InS (indium monosulfide), two-dimensional structure, uniaxial ΔL/L0 = -1.5% along the in-plane direction orthogonal to a shortest lattice vector by LDA → electron affinity 4.7 eV
ordered W0.5Mo0.5S1.5Se0.5, two-dimensional structure, uniaxial ΔL/L0 = -0.8% along the in-plane direction orthogonal to a shortest lattice vector by LDA (remark: doubtful) → electron affinity 4.4 eV
ZrSSe, sheet by HSE06 (remark: doubtful) → electron affinity 4.9 eV
Mo2SSe3, sheet by r²SCAN (remark: doubtful) → electron affinity 3.9 eV